DFT results

- orthorhombic lithium hexafluorosilicate in Immm: r2SCAN+rVV10 (remark: without LO-TO splitting) ω_max(Γ) 768 cm⁻¹
- tetragonal thorium nitride fluoride in P4/nmm: HSE06 (remark: without LO-TO splitting) ω_max(Γ) 606 cm⁻¹
- tetragonal lanthanum magnesium oxide (La2MgO4) in I4/mmm: r2SCAN (remark: without LO-TO splitting) ω_max(Γ) 715 cm⁻¹
- tetragonal strontium gold oxide (Sr5Au2O8) in I4/mmm: r2SCAN (remark: without LO-TO splitting) ω_max(Γ) 596 cm⁻¹
- LiZnBO3 in P-1: r2SCAN+rVV10 (remark: without LO-TO splitting) ω_max(Γ) 1278 cm⁻¹
- CdBe2Br6 in Pmm2: r2SCAN+rVV10 (remark: without LO-TO splitting) ω_max(Γ) 557 cm⁻¹
- orthorhombic tantalum dioxybromide in Cmcm: r2SCAN+D4 (remark: without LO-TO splitting) ω_max(Γ) 849 cm⁻¹
- monoclinic Sr2(CO3)F2 in Cm: r2SCAN (remark: without LO-TO splitting) ω_max(Γ) 1486 cm⁻¹